a vacant Si site near the SiO₂/Si(001) interface (structural model 3) (8.8 Å into the Si from interface 2, at a site bonded to 4 Si) was studied in HSE06 hybrid DFT (remark: one site in one model; one charge is only metastable; this method missed its lab check), where its transition level above valence band of Si (+2/+1) equals -0.19 eV, its transition level below conduction band of Si (+2/+1) equals 1.32 eV, its transition level above valence band of amorphous SiO2 (+2/+1) equals 3.97 eV and its transition level below conduction band of amorphous SiO2 (+2/+1) equals 3.50 eV.